1. YSeF [P63/mmc], (11-20) surface, 7.9 Å film: HSE06 hybrid DFT IP 6.13 eV
2. Ir5Rh4 [#71], (0 0 1) surface plane, 22.8 Å film: r2SCAN meta-GGA workfunction 5.48 eV
3. Ta2WSi2 [#127]: optB88-vdW electronic DOS in a window of about ±0.2 eV centered on the Fermi energy 0.521 states/eV per atom
4. TaMnCo2 [#225]: r2SCAN meta-GGA atomic volume 13.2 Å^3/atom
5. SrAg2Te2 [#15], (0 0 1) surface plane, 6.8 Å film: HSE06 hybrid DFT calculated smallest direct gap 1.689 eV
6. LaV6Sn6 [#191], Ge_Sn center (site 1 of 3), 1 in 18: r2SCAN meta-GGA length of lattice vector a 5.527 angstrom, lattice parameter c 9.217 angstrom, average distance from the impurity site to the 6 nearest atoms 2.726 angstrom, ΔV_atom/V_atom -0.927 %
7. RuTlF6 [R-3], Co substituting for Ru, 1 in 4: r2SCAN meta-GGA total magnetic moment per cell 11 μB, highest spin magnetic moment among all atomic sites 1.816 μB
8. ScPtCuSn [F-43m]: LAK calculated band gap 0.00 eV